First-principles data

zirconium(IV) sulfide (ZrS2) (No. 164), 1T phase, slip plane (0001), shear direction [-1100], remaining stresses relaxed to zero by r²SCAN+rVV10 (remark: the indices depend on the axes' setting, which may be turned 180° about c from the usual one) -> gap between the layers (at 14% shear strain) 3.195 Å, gap between the layers (at 17.5% shear strain) 3.284 Å